Calculated properties

| compound | method | remark | result |
|---|---|---|---|
| single W adatom on one pseudomorphic layer of Zn grown on Cu(100) | transition-state theory on PBEsol with r2SCAN+rVV10's prefactor | not checked against measurements; the adatom is metastable, as it's lower once it enters or rearranges the surface; functionals disagree on its spin; the added element's arrangement is assumed; the prefactor is assumed, and may be tenfold off | exchange rate per path with a surface atom at 25 °C 7.8e+09 s⁻¹; exchange rate per path with a surface atom at 100 °C 2.4e+10 s⁻¹; exchange rate per path with a surface atom at 250 °C 8.6e+10 s⁻¹ |
| one Al atom adsorbed on the Au(111) slab with an applied equibiaxial tensile strain of 3% | transition-state theory on PBEsol with r2SCAN+rVV10's prefactor | not checked against measurements; the adatom is metastable, as it's lower once it enters or rearranges the surface; the prefactor is assumed, and may be tenfold off; only a scale, as the barrier is under 3 kT | exchange rate per path with a surface atom at 400 °C 5.1e+11 s⁻¹ |